First-principles data

Within r²SCAN, Au6InAl (P4/mmm) (on the lattice of Pt6InAl) (remark: without LO-TO splitting) is found to have a highest zone-center phonon frequency of 261 cm-1.